First-principles data

We ran HSE06@PBE on CsPbClI2 (Pmmm) and found that its calculated Eg^dir is 3.107 eV.